DFT results

1. rhombohedral Sr2TeBr2 (R-3m), +0.75% [0001] uniaxial strain: HSE06+D3 calculated energy band gap 3.69 eV